1. ScAgCuIn (space group F-43m): AM05 (remark: doubtful: it includes the strain energy of another functional's geometry) formation energy from the elements -0.3 eV atom⁻¹